| compound | symmetry | case | measured | method | remark | result |
|---|---|---|---|---|---|---|
| CBrN | Pmmn | - | - | TASK | doubtful | direction-averaged hole mass m_h (harmonic mean) 2.296 m_0 |
| wurtzite CdS | P63mc | (10-10)-plane biaxial strain: -1% | unstrained CdS (P63mc): hole mass 0.8 m_e (density-of-states) | PBEsol | - | direction-averaged hole mass m_h (harmonic mean) 0.329 m_0; strain energy E_s 1.436 meV/atom; average in-plane stress (σ_xx + σ_yy)/2 (tensile > 0) -0.796 GPa |
| MgPb4SSe4 | I4/m | - | - | SG4 | - | direction-averaged hole mass m_h (harmonic mean) 0.180 m_0 |
| ZrTiO4 | P-421m | +2% axial strain along [001] at fixed cross-section | - | PBEsol | - | direction-averaged hole mass m_h (harmonic mean) 2.214 m_0; strain energy E_s 6.218 meV/atom; tension-positive uniaxial stress 8.940 GPa |
| AlGaTe2 | Cm | (001)-plane biaxial strain: +1.5% | - | rVV10 | doubtful: the gap is so narrow that the bands may be inverted | direction-averaged hole mass m_h (harmonic mean) 0.103 m_0 |
| Ga3Al5P7As | R3m | ε_biax = +1.5% in the (0001) plane, all other strains zero | - | r2SCAN | - | direction-averaged hole mass m_h (harmonic mean) 0.334 m_0; strain energy E_s 6.028 meV/atom; average in-plane stress (σ_xx + σ_yy)/2 (tensile > 0) 3.093 GPa |
| In2HfBr2I4 | C2/m | (100)-plane biaxial strain: +1.5% | - | HSE06 | doubtful | direction-averaged hole mass m_h (harmonic mean) 0.921 m_0 |
| Bi2OS2 | P4/nmm | - | - | rev-vdW-DF2 | - | direction-averaged hole mass m_h (harmonic mean) 0.214 m_0 |
| C6H3I3 | P212121 | - | - | r2SCAN+D3(BJ) | doubtful | direction-averaged hole mass m_h (harmonic mean) 1.625 m_0 |
| B8 MgTe | - | +1% axial strain in the [1-100] direction | - | HLE17 | - | direction-averaged hole mass m_h (harmonic mean) 0.386 m_0 |
| RbMgAgTe2 | I-4m2 | - | - | WC | doubtful | direction-averaged hole mass m_h (harmonic mean) 1.003 m_0 |
| WS3 | Pbcn | at p = 1.5 GPa | - | rev-vdW-DF2 | - | direction-averaged hole mass m_h (harmonic mean) 0.797 m_0 |
| Na2UO4 | Pbam | +3% shear strain between [010] and [100] | - | LDA | - | direction-averaged hole mass m_h (harmonic mean) 3.539 m_0; strain energy E_s 1.094 meV/atom; shear component of the stress tensor 0.899 GPa |
| KNaZn3O4 | Cm | +2.25% biaxial strain in the (001) plane | - | PBEsol | doubtful | direction-averaged hole mass m_h (harmonic mean) 1.076 m_0 |
| CsCl-type CsBr | Pm-3m | ε_biax = -2.4% in the (110) plane, all other strains zero | - | PBEsol | doubtful | direction-averaged hole mass m_h (harmonic mean) 0.953 m_0 |
| SnZnS2 | P63mc | keeping the SnZnSe2 lattice | - | vdW-DF-cx | - | direction-averaged hole mass m_h (harmonic mean) 0.685 m_0 |
| BP | P63/mmc | -1.5% biaxial strain in the (0001) plane | - | HLE17 | - | direction-averaged hole mass m_h (harmonic mean) 0.487 m_0 |
| LiLa2FeO6 | R-3 | (11-20)-plane biaxial strain: -1% | - | PBEsol | not the ground state; doubtful | direction-averaged hole mass m_h (harmonic mean) 1.183 m_0 |
| LiYbTe2 | Imma | - | - | TASK | - | direction-averaged hole mass m_h (harmonic mean) 0.426 m_0 |
| K2PdH3Cl | Amm2 | - | - | LMBJ | doubtful | direction-averaged hole mass m_h (harmonic mean) 1.681 m_0 |
| Sn3Si3N8 | Pm | - | - | PBEsol+D3(BJ) | doubtful | direction-averaged hole mass m_h (harmonic mean) 2.277 m_0 |
| Mg3GeZn3O7 | R3m | keeping the Mg3CdZn3O7 lattice | - | r2SCAN | - | direction-averaged hole mass m_h (harmonic mean) 2.781 m_0 |
| MgCN2 | R-3m | (11-20)-plane biaxial strain: -1% | - | SCAN+rVV10 | - | direction-averaged hole mass m_h (harmonic mean) 1.181 m_0 |
| Sc2AlGaN4 | Pm | at p = 5 GPa | - | PBEsol | - | direction-averaged hole mass m_h (harmonic mean) 0.423 m_0 |